orthorhombic La2PtGe3 [Pmm2], point defect Ba_La (next to 10 Ge and 2 Pt), site fraction 1/8; HSE06 hybrid DFT; DOS within ~0.4 eV of E_F 0.322 states/eV per atom
W3Si5C8 [Pm], neutral C vacancy (site 6 of 8), 64-atom cell; HISS; DOS within ~0.4 eV of E_F 0.153 states/eV per atom
TiMnCo4 [F-43m]; DFT (PBEsol); DOS within ~0.4 eV of E_F 1.175 states/eV per atom; spin polarisation near the Fermi level -39.75 %; maximum local spin moment 3.378 μB
tetragonal Fe4Co2SiGe [P-4m2]; HSE06 hybrid DFT; DOS within ~0.4 eV of E_F 0.303 states/eV per atom; spin polarisation near the Fermi level -12.33 %; maximum local spin moment 3.136 μB
trigonal Zr2C [P-3m1]; r2SCAN meta-GGA; DOS within ~0.4 eV of E_F 0.733 states/eV per atom
TaZn3 [P63/mmc]; DFT (PBEsol); DOS within ~0.4 eV of E_F 0.361 states/eV per atom
Sn3Ge5Si4 [Pm], B substituting for Si (next to 3 Ge and 1 Si), 12.5% B; SG4; DOS within ~0.4 eV of E_F 0.132 states/eV per atom
Y8ZnTe4Se3 [R-3m], neutral Te interstitial, 32-atom cell; HISS; DOS within ~0.4 eV of E_F 0.374 states/eV per atom
γ-TiAl [P4/mmm], Fe substituting for Al, 25% Fe; DFT (PBEsol); DOS within ~0.4 eV of E_F 0.995 states/eV per atom; spin polarisation near the Fermi level 0.81 %; total magnetization of the cell 0.887 μB; maximum local spin moment 1.478 μB
tetragonal Cu6AlGe [P4/mmm]; WC; DOS within ~0.4 eV of E_F 0.306 states/eV per atom
trigonal CoPdAu2In [P3m1], point defect Co_Au^{×} (8-fold site), 30 atoms per supercell; OFR2; DOS within ~0.4 eV of E_F 0.562 states/eV per atom; spin polarisation near the Fermi level -4.96 %; total magnetization of the cell 1.986 μB; maximum local spin moment 2.035 μB
tetragonal BaNb4O6 [P4/mmm], point defect H_O (6-fold site), site fraction 1/24; r2SCAN+D3(BJ); DOS within ~0.4 eV of E_F 0.221 states/eV per atom